The reaction O-H* + Si2H6 → O-SiH3* + SiH4 on methylated amorphous SiO2 (a model of SiOCH), with 2.8 Si-CH3 and 1.4 OH per nm² (1.45 nm² cell, gas at 10 Pa) was studied in transition-state theory on optB88-vdW//r2SCAN+rVV10 (remark: r2SCAN+rVV10 missed its lab check on sticking probabilities; one patch of a glass that a learned potential made; the slab may have a lower form; with estimated vibrations), where its log10[k(250 °C)/s⁻¹] for the adsorbed precursor state reacting equals -5.9. The reaction HfI4 → HfI4* (between the inhibitors) at a full inhibitor layer of butanal (bound by butanal → C4H7O* + ½ H2; 3.8 per nm²) on bare Ru(0001) (1.57 nm² cell, gas at 10 Pa) was studied in transition-state theory on rev-vdW-DF2//r2SCAN+rVV10 (remark: not checked against measurements; from a constrained structure, not a true saddle; the inhibitors move aside, over an unknown barrier; the top may be a constrained point on the way into the layer; with estimated vibrations), where its log10[k(250 °C)/s⁻¹] for the adsorbed precursor state reacting equals 8.9. Within transition-state theory on optB88-vdW//r2SCAN+rVV10, the reaction Ru(tmm)(CO)3 → Ru(tmm)(CO)2* + CO (Ru(tmm)(CO)3 = tricarbonyl(trimethylenemethane)ruthenium) at a full inhibitor layer of ethanol (bound by EtOH + OH* → C2H5O* + H2O; 4.1 per nm²) on amorphous TiO2 with 4.1 OH per nm² (1.46 nm² cell, gas at 10 Pa) (remark: not checked against measurements; one patch of a glass that a learned potential made; with estimated vibrations) is found to have a log10[k(250 °C)/s⁻¹] for the adsorbed precursor state reacting of -6.1. Within transition-state theory on rev-vdW-DF2//r2SCAN+rVV10, the reaction BuPO3H2 → C4H10O3P* + H* (by C-H scission; BuPO3H2 = butylphosphonic acid) on clean Pt(111) surface (1.07 nm² cell, gas at 10 Pa) (remark: this method missed its lab check on sticking probabilities; its electronic state is in doubt; with estimated vibrations) is found to have a log10[k(250 °C)/s⁻¹] for the adsorbed precursor state reacting of 4.0. Within transition-state theory on rev-vdW-DF2//r2SCAN+rVV10, the reaction N-H* + HfCp(NMe2)3 → N-Hf(C5H5)(NMe2)2* + HNMe2 (HfCp(NMe2)3 = (cyclopentadienyl)tris(dimethylamido)hafnium) on amorphous Si2N2O substrate exposing 1.7 NH2, 3.4 OH and 3.4 NH sites per square nanometer (1.18 nm² cell, gas at 10 Pa) (remark: this method missed its lab check on sticking probabilities; a lower path may exist; its edge-sharing tetrahedra may be unusually reactive; one patch of a glass that a learned potential made; the slab has a lower form; with estimated vibrations) is found to have a log10[k(250 °C)/s⁻¹] for the adsorbed precursor state reacting of 6.7. The reaction ZrCp(NMe2)3 → ZrC11H23N3* (in which the surface's N-Si bond parts; ZrCp(NMe2)3 = (cyclopentadienyl)tris(dimethylamido)zirconium) on amorphous Si3N4 with 4.3 NH2 and 4.3 NH per nm² (1.16 nm² cell, gas at 10 Pa) was studied in transition-state theory on optB88-vdW//r2SCAN+rVV10 (remark: r2SCAN+rVV10 missed its lab check on sticking probabilities; its edge-sharing tetrahedra may be unusually reactive; one patch of a glass that a learned potential made; the slab has a lower form; with estimated vibrations), where its log10[k(250 °C)/s⁻¹] for the adsorbed precursor state reacting equals -4.6. The reaction Hf(NMe2)4 → HfC8H24N4(H2)* (in which the surface's O-H bond parts, with what it took from the surface in brackets; Hf(NMe2)4 = tetrakis(dimethylamido)hafnium) at a full inhibitor layer of (dimethylamino)trimethylsilane (bound by SiMe3(NMe2) + H* → SiC3H9* + C2H7N; 2.7 per nm²) on amorphous WO3 with 4.1 OH/nm² (model of the native oxide on W) (1.46 nm² cell, gas at 10 Pa) was studied in transition-state theory on rev-vdW-DF2//r2SCAN+rVV10 (remark: not checked against measurements; a higher saddle may lie on the way; from a constrained structure, not a true saddle; one patch of a glass that a learned potential made; with estimated vibrations), where its log10[k(250 °C)/s⁻¹] for the adsorbed precursor state reacting equals -22.9. The reaction HfCp(NMe2)3 → Hf(C5H5)(NMe2)2* + NMe2* (HfCp(NMe2)3 = (cyclopentadienyl)tris(dimethylamido)hafnium) at a full inhibitor layer of trimethoxy(propyl)silane (bound by Si(nPr)(OMe)3 → SiC5H13O2* + CH2O* + ½ H2; 2.0 per nm²) on clean W(110) surface (1.48 nm² cell, gas at 10 Pa) was studied in transition-state theory on rev-vdW-DF2//r2SCAN+rVV10 (remark: not checked against measurements; from a constrained structure, not a true saddle; the inhibitors move aside, over an unknown barrier; with estimated vibrations), where its log10[k(250 °C)/s⁻¹] for the adsorbed precursor state reacting equals -31.1. The reaction Ru(EtCp)(NC4H4) → Ru(NC4H4)* + EtCp* (Ru(EtCp)(NC4H4) = (ethylcyclopentadienyl)(pyrrolyl)ruthenium) on hydroxylated m-ZrO2(-111) with 4.5 × 10¹⁴ bridging OH/cm² (1.33 nm² cell, gas at 10 Pa) was studied in transition-state theory on optB88-vdW//r2SCAN+rVV10 (remark: r2SCAN+rVV10 missed its lab check on sticking probabilities; with estimated vibrations), where its log10[k(250 °C)/s⁻¹] for the adsorbed precursor state reacting equals -13.2. The reaction [C4H12NSi]* + Ru(tmm)(CO)3 → [C4H12NSi]Ru(tmm)(CO)2* + CO (Ru(tmm)(CO)3 = tricarbonyl(trimethylenemethane)ruthenium) at a full inhibitor layer of bis(dimethylamino)dimethylsilane (bound by SiMe2(NMe2)2 + H* → SiC4H12N* + C2H7N; 1.7 per nm²) on amorphous HfO2 with 6.7 OH per nm² (1.19 nm² cell, gas at 10 Pa) was studied in transition-state theory on HSE06-D3(BJ)//r2SCAN+rVV10 (remark: not checked against measurements; an unconfirmed saddle; one patch of a glass that a learned potential made; with estimated vibrations), where its log10[k(250 °C)/s⁻¹] for the adsorbed precursor state reacting equals -6.9. Within transition-state theory on rev-vdW-DF2//r2SCAN+rVV10, the reaction [C4H9S]* + Mo(PhEt)2 → [C4H9S]Mo(PhEt)* + PhEt (Mo(PhEt)2 = bis(ethylbenzene)molybdenum) at a full inhibitor layer of butanethiol (bound by BuSH → C4H9S* + ½ H2; 5.9 per nm²) on clean Mo(110) surface (1.54 nm² cell, gas at 10 Pa) (remark: not checked against measurements; from a constrained structure, not a true saddle; its electronic state is in doubt; with estimated vibrations) is found to have a log10[k(250 °C)/s⁻¹] for the adsorbed precursor state reacting of -66.0. The reaction HfCl4 → HfCl4* (between the inhibitors) at a full inhibitor layer of butanal (bound by butanal → C4H7O* + ½ H2; 5.6 per nm²), less one molecule per cell, on bare TiN(100) (1.78 nm² cell, gas at 10 Pa) was studied in transition-state theory on optB88-vdW//r2SCAN+rVV10 (remark: not checked against measurements; from a constrained structure, not a true saddle; the top may be a constrained point on the way into the layer; with estimated vibrations), where its log10[k(250 °C)/s⁻¹] for the adsorbed precursor state reacting equals 10.6. The reaction Hf(NEtMe)4 → Hf(NEtMe)3* + NEtMe* (with further changes of bonds; Hf(NEtMe)4 = tetrakis(ethylmethylamido)hafnium) on Cu2O(100) slab with 5.6 bridge-bonded OH per nm² (native Cu oxide model) (1.43 nm² cell, gas at 10 Pa) was studied in transition-state theory on HSE06-D3(BJ)//r2SCAN+rVV10 (remark: r2SCAN+rVV10 missed its lab check on sticking probabilities; a higher saddle may lie on the way; an unconfirmed saddle; from a constrained structure, not a true saddle; with estimated vibrations), where its log10[k(250 °C)/s⁻¹] for the adsorbed precursor state reacting equals 6.8. The reaction SiCl4 → SiCl3* + Cl* on amorphous Al2O3 with 7.2 OH per nm² (1.11 nm² cell, gas at 10 Pa) was studied in transition-state theory on ωB97M-V//r2SCAN+rVV10 (remark: r2SCAN+rVV10 missed its lab check on sticking probabilities; a higher saddle may lie on the way; includes a surface proton's move; one patch of a glass that a learned potential made; other bonds change too; the slab has a lower form; with estimated vibrations), where its log10[k(250 °C)/s⁻¹] for the adsorbed precursor state reacting equals 11.6. The reaction [C6H6N]* + Hf(NMe2)4 → NMe2* + [C6H6N]Hf(NMe2)3 (Hf(NMe2)4 = tetrakis(dimethylamido)hafnium) at a full inhibitor layer of aniline (bound by aniline → C6H6N* + ½ H2; 4.3 per nm²), less one molecule per cell, on clean NiAl(110) (0.92 nm² cell, gas at 10 Pa) was studied in transition-state theory on rev-vdW-DF2//r2SCAN+rVV10 (remark: not checked against measurements; crowded by its periodic images; from a constrained structure, not a true saddle; with estimated vibrations), where its log10[k(250 °C)/s⁻¹] for the adsorbed precursor state reacting equals -11.4. Within transition-state theory on optB88-vdW//r2SCAN+rVV10, the reaction triazole → C2H3N3* (with its ring open; triazole = 1,2,4-triazole) on clean Cu(111) surface (0.88 nm² cell, gas at 10 Pa) (remark: r2SCAN+rVV10 missed its lab check on sticking probabilities; with estimated vibrations) is found to have a log10[k(250 °C)/s⁻¹] for the adsorbed precursor state reacting of -3.1. Within transition-state theory on optB88-vdW//r2SCAN+rVV10, the reaction Si-H* + SiH2Cl2 → Si-Cl* + SiH3Cl on Si0.5Ge0.5(100)-(2×1), with one H on each dimer atom (1.22 nm² cell, gas at 10 Pa) (remark: r2SCAN+rVV10 missed its lab check on sticking probabilities; one random arrangement of the alloy; with estimated vibrations) is found to have a log10[k(250 °C)/s⁻¹] for the adsorbed precursor state reacting of -1.0.